Computed values

| Compound | Space group | Case | Theory | Remark | Net p spin on the atom (in its PAW sphere) [electrons] |
|---|---|---|---|---|---|
| sapphire (alumina) | - | Si-vacancy pair (Si<sub>Al</sub>–Vac<sub>Al</sub>), charge +1, spin 3/2, about C3 symmetry, nucleus: O with 4 Al at 1.86 to 2.07 Å, 2.28 Å from the atom with the most spin, mean of 3 alike | DFT-HSE06 | the ground state is unsure | 0.134 |
| monoclinic hafnium oxide | - | S-on-O substitution (S<sub>O</sub>), charge +3, spin 1/2, on the O site with 3 Hf at a mean 2.08 Å, about C1 symmetry, nucleus: O with 1 S at 1.98 Å and 3 Hf at 2.12 to 2.20 Å, 1.98 Å from the atom with the most spin | DFT-HSE06 | this charge is never the stable one | 0.117 |
| alpha-quartz SiO2 | P3221 | Os on Si's site, charge +1, spin 1/2, about C2 symmetry, nucleus: O with 1 Si at 1.67 Å and 1 Os at 1.83 Å, 1.83 Å from the atom with the most spin, mean of 2 alike | DFT-HSE06 | - | 0.062 |
| gallium nitride | - | Al-vacancy pair (Al<sub>Ga</sub>–Vac<sub>Ga</sub>), charge -1, spin 1, about C1 symmetry, nucleus: N with 3 Ga at 1.86 to 1.87 Å, 3.47 Å from the atom with the most spin | DFT-HSE06 | - | 0.051 |